B-Ta$_2$O$_5$, -2% (100) biaxial strain by PBEsol → electron band mass 1.97 m₀
AuRbF$_6$ (R$\bar{3}$, no. 148) by r²SCAN (remark: doubtful) → electron band mass 5.07 m₀
C$_{12}$H$_{12}$N$_2$Te$_2$ (P$\bar{1}$, no. 2), external pressure of 4 GPa by HSE06+D3(BJ) → electron band mass 0.77 m₀
C$_6$H$_{18}$Cl$_4$P$_2$Si (P2$_1$/c, no. 14) by r2SCAN+D3(BJ) (remark: doubtful) → electron band mass 2.44 m₀